Calculated properties

## Ga3P2As(010) surface (space group Cc, No. 9), slab thickness = 17.5 Å
TASK results
E_vac − E_VBM: 5.42 eV

## HgZn4Te5 (space group Imm2), (100) surface, 6.5 Å film
DFT-LDA results
E_vac − E_VBM: 5.34 eV

## Ruddlesden-Popper Ba2ZrO4 (space group I4/mmm), (100) surface, 10.4 Å film
HSE results
E_vac − E_VBM: 4.53 eV

## W2SnS4Se2 (space group Cm), sheet, 2 layers
rev-vdW-DF2 results
remark: doubtful
E_vac − E_VBM: 5.68 eV

## LiH2N, Ni substituting for Li in a sheet, 8.33% Ni
r²SCAN results
remark: doubtful
E_vac − E_VBM: 3.90 eV

## CdSn2Te3(100) surface (space group I4/mmm, No. 139), slab thickness = 8.8 Å
OFR2 results
E_vac − E_VBM: 4.57 eV

## MnSbS2Cl(010) surface (space group Pnma, No. 62), slab thickness = 5.7 Å
r2SCAN+rVV10 results
remark: not the ground state
E_vac − E_VBM: 5.10 eV

## ScSe2 (space group P-1, No. 2), ultrathin sheet, 1 monolayer
r2SCAN+D3(BJ) results
E_vac − E_VBM: 6.35 eV

## LuH2O2Cl(010) surface (space group P21/m, No. 11), slab thickness = 6.9 Å
HSE12 results
E_vac − E_VBM: 8.50 eV

## Na5InO4 (space group Pmmn), (100) surface, 11.0 Å film
GGA-PBEsol results
E_vac − E_VBM: 3.98 eV

## Sr2ScO3F(100) surface (space group P4/nmm, No. 129), slab thickness = 6.0 Å
SOGGA results
E_vac − E_VBM: 3.87 eV

## MgCd3SeTe3 (space group P3m1), (11-20) surface, 9.0 Å film
r²SCAN results
E_vac − E_VBM: 5.87 eV

## strontium tellurate (SrTeO4) (space group Pbcn, No. 60), (001) surface, slab thickness = 7.6 Å
GGA-PBEsol results
E_vac − E_VBM: 6.60 eV

## potassium cuprate(III) (KCuO2), slab cut parallel to the (100) plane, thickness t ≈ 9 Å
GGA-PBEsol results
E_vac − E_VBM: 3.65 eV

## AuTlBr4 (space group C2/m, No. 12), ultrathin sheet, 3 monolayers
SG4 results
E_vac − E_VBM: 6.46 eV

## Cu2SiSe3(010) surface (space group Cc, No. 9), slab thickness = 17.4 Å
PBEsol+U results
E_vac − E_VBM: 5.32 eV

## KAuCl4 (space group P21/c), (001) surface, 18.1 Å film
GGA-PBEsol results
E_vac − E_VBM: 6.43 eV

## mercury(II) selenide (HgSe), neutral Hg vacancy in a sheet, cell size N_atoms = 32
HSE03 results
E_vac − E_VBM: 5.73 eV

## Tl2Cu2ZrS4(010) surface (space group C2/m, No. 12), slab thickness = 3.7 Å
HSE results
E_vac − E_VBM: 5.78 eV

## SrHSBr (space group P63mc), (11-20) surface, 9.3 Å film
rev-vdW-DF2 results
E_vac − E_VBM: 6.10 eV

## CaPb2Te3 (space group Immm), (010) surface, 6.4 Å film
DFT-LDA results
E_vac − E_VBM: 4.88 eV

## Ag2SnS2Te(100) surface (space group Cmc21, No. 36), slab thickness = 18.4 Å
DFT-LDA results
E_vac − E_VBM: 5.41 eV

## bismuth thiobromide (BiSBr) (space group P21/m, No. 11), ultrathin sheet, 3 monolayers
rVV10 results
E_vac − E_VBM: 6.56 eV

## BeZnS2, (11-20) film, about 7 Å thick ({110} on the underlying cubic axes)
TASK results
E_vac − E_VBM: 6.65 eV